| Compound | Case | Functional | Remark | Result |
|---|---|---|---|---|
| (NH2 + H)/Si(100)-(2×1) (one pair per dimer, all NH2 on one side of the row) | Cl atom (bonded to Si; one of 6 alike) of intact adsorbed Si2Cl6, surface coverage 0.85 nm⁻² | HSE06 ΔSCF on r²SCAN+rVV10 geometries | its lab check passed, but had no case like this | core-level Cl 2p3/2 binding energy (from the vacuum level of the adsorbate-free surface, calibrated to one measured line) 203.50 eV |
| bare monoclinic HfO2(-111) | C atom (bonded to H, 2 C and Co; one of 5 alike) of intact adsorbed CoCp(CO)2, coverage 0.76 per nm² | r²SCAN+rVV10 | - | bond length C-H 1.08 Å; shortest bond length C-C 1.41 Å; longest bond length C-C 1.43 Å; bond length C-Co 2.08 Å; height above the adsorbate-free surface's top heavy atom 3.7 Å |
| amorphous SiO2 with a surface OH density of 4.1 nm⁻² | etch step (*O)2SiF2 + H(g) → (*O)SiHF2 + *O• (H• breaking the Si-O back bond, from the Si side; once the site has reacted with 1 HF), initial bonds (Å) of one Si at the site: F 1.57, F 1.58, O 1.60, O 1.61, bond broken: 1.61 Å, cell area: 1.45 nm² | r²SCAN+rVV10 | one patch of a glass that a learned potential made; one site of one small amorphous model; the surface is metastable, as it has a lower form | highest occupied level of the slab (before the step, relative to vacuum) -8.03 eV; lowest unoccupied level of the slab (before the step, relative to vacuum) -1.70 eV |
| pristine GaN(10-10) | ordered monolayer of the thiol C6HF5S (R-SH → RS* + H*, R = pentafluorophenyl, H* on a surface anion), packing density 3.04 molecules/nm², 1 per supercell | rev-vdW-DF2 | - | mean number of bonds to the surface 1 per molecule; bond length from the molecule's S to the surface's Ga 2.33 Å |
| atomic sulfur on the (111) surface of ferromagnetic nickel | S at its most stable site, 2.1 atoms/nm² | rev-vdW-DF2 | - | height of S above the clean surface's top atoms 1.60 Å; distance from S to the nearest Ni 2.13 Å; Bader charge of S -0.38 e; change in the slab's magnetic moment -0.6 μB |
| clean ruthenium (10-10) surface | ordered monolayer of the carboxylic acid C5H10O2 (R-COOH → RCOO* + ½ H2, R = butyl), packing density 4.36 molecules/nm², 1 per supercell | rev-vdW-DF2 | - | number of gauche bonds in the tails 0 per cell; mean number of bonds to the surface 2 per molecule; mean bond length from the molecule's O to the surface's Ru 2.06 Å |
| rhombohedral AlLaO3 | fluorine-magnesium pair (F_O–Mg_Al), global-minimum configuration found for each charge state | DD-r²SCAN | rough, as the host's stress is far from linear; not checked against measurements | lowest principal value of the elastic dipole (positive if it expands the crystal) (charge 0) 7.1 eV; middle principal value of the elastic dipole (positive if it expands the crystal) (charge 0) 8.9 eV; highest principal value of the elastic dipole (positive if it expands the crystal) (charge 0) 9.6 eV |
| Si-N cleavage reaction in the SiN_x wet etch by aqueous H3PO4 (model cluster SiF3-NHSi(OH)3) | 3 extra explicit H2O, [etchant] = 1 M, associative pathway | ωB97M-V/C-PCM//B3LYP-D4 | this method missed its lab check; another path, with a much lower barrier, may be taken instead; ωB97M-V's Si-N barriers are far below those from measured etch rates | Gibbs energy barrier at 25 °C (largest rise from the reactants or any minimum reached first) 41.3 kJ/mol; log10 of the Eyring rate per bond in s⁻¹ (25 °C, 1 mol/L of etchant) 5.6 |